cubic Mg3CTe (Pm-3m, cubic), neutral C-site vacancy, 40-atom supercell, elemental reference states
functional: PBE
remark: doubtful: it includes the strain energy of another functional's geometry
formation energy E_f: 1.6 eV

trigonal ZrRuP (P31m, trigonal), neutral antisite Ru on the P sublattice (next to 6 Ru and 3 Zr), 27-atom supercell, elemental reference states
functional: r2SCAN
formation energy E_f: 2.1 eV

hexagonal RbMgBO3 (P63/mmc, hexagonal), neutral Rb-site vacancy, 36-atom supercell, elemental reference states
functional: LDA
remark: doubtful: it includes the strain energy of another functional's geometry
formation energy E_f: 3.8 eV

monoclinic MgZn7O8 (Pm, monoclinic), neutral O-site vacancy (site 2 of 8), 32-atom supercell, elemental reference states
functional: r2SCAN
remark: doubtful: it includes the strain energy of another functional's geometry
formation energy E_f: 4.9 eV